Simulation summary

bare monoclinic HfO2(-111), surface Hf atom (bonded to 5 O, and to F of the adsorbate; 1.0 Å below the adsorbate-free surface's top heavy atom) beside the adsorbed product of the step WF5* → WF4* + F* (earlier: WF6 dissociates at its bond to F), coverage 0.76 per nm² / HSE06 ΔSCF on r2SCAN+rVV10 geometries (remark: its lab check passed, but had no case like this; its calibration, in a metal, may not carry over; the product may have lower forms; less sure for a transition metal in a compound) / binding energy E_b of the hafnium 4f7/2 level with respect to the vacuum level of the surface without adsorbates (calibrated to one measured line): 22.04 eV